Simulation summary

crystal	symmetry	case	theory	remark	²⁷Al Fermi contact coupling A_iso [MHz]	b(²⁷Al) = (A_∥ − A_iso)/2 [MHz]
α-Al2O3	-	Al-site Cu, charge -1, spin 1/2, about C1 symmetry, nucleus: Al with 6 O at 1.84 to 2.00 Å, 2.77 Å from the atom with the most spin	r2SCAN on HSE06 geometries	the isotropic part lacks core polarization	-3.64	0.75
wurtzite AlN	P63mc	complex of a vacant N site and N-site C, charge +3, spin 1/2, about Cs symmetry, nucleus: Al with 4 N at 1.88 to 1.92 Å, 4.82 Å from the atom with the most spin, mean of 2 alike	DD-PBE0 on HSE06 geometries	the isotropic part lacks core polarization	5.17	1.62